crystal; space group; system; theory; remark; calculated energy gap [eV]; experiment
Cu2GaAlS4; #82; -1.5% uniaxial strain parallel to [110]; HSE06 hybrid DFT; -; 2.69; -
CuAgTlAlS4; I-4; -; HSE06 hybrid DFT; -; 1.31; -
CoB; Pnma; +4.5% shear strain between [100] and [010]; DFT (PBEsol); -; 0.00; unstrained CoB (Pnma): band gap = 0 eV (a metal, no gap)
K4Cu2AsSb; Amm2; -; HSE06 hybrid DFT; -; 1.74; -
LaRu2Zn2C; #123; -; r2SCAN+rVV10; -; 0.00; -
Pd5Hf; #65; -; r2SCAN meta-GGA; -; 0.00; -
RbKAgAs; P21/m; -; HSE06 hybrid DFT; -; 1.70; -
MoNiAg2Al6; #38; under 3 GPa; HISS; -; 0.00; -
Pt7Ni; #225; -2% uniaxial strain parallel to [111]; DFT (PBEsol); -; 0.00; -
Au8Li; #139; in the unit cell of Pt8Li; r2SCAN meta-GGA; -; 0.00; -
In2Ga4SeS5; #8; [010]–[100] shear strain: +5.4%; CAM-B3LYP; -; 4.61; -
TiP2O6F2; #147; under 1.5 GPa; CAM-B3LYP; doubtful: the step to a band edge, which was taken from another method's bands, may not hold here; 7.62; -
Pd4Tl3; R-3; -; PBEsol+DMFT; -; 0.00; -
Si2CSn; #25; -; v2-sregTM; -; 0.00; -
La4PtSeS2; #74; Imma atomic arrangement with 46% mixed pairs; HISS+SOC; -; 0.00; -
Cu4AlGa; Pmmm; -; HSEsol; -; 0.00; -